1. Lu-substituted wurtzite GaN (33.3% cation-site substitution), (0001) layer biaxially strained by 0%, one Ga32Lu16N48 quasirandom cell, no configurational averaging: r²SCAN+rVV10 (remark: not checked against measurements) electromechanical coupling coefficient k_t² 10.7 %